Calculated properties

SOGGA11 run on TiP in I41md finished: cell volume per atom = 16.3 Å^3/atom
r²SCAN+D4 run on LuAlH6 in R-3m finished: cell volume per atom = 7.9 Å^3/atom